Computed values

Calculations on gaseous V(OH)2 (name: dihydroxovanadium) with B2GP-PLYP-D3(BJ)//ωB97X-D3(BJ) (remark: not checked against measurements; a ground state's spin is unsure) yield an adiabatic electron affinity E$_{ea}$ of 0.07 eV and a vertical detachment energy of the anion of 0.05 eV.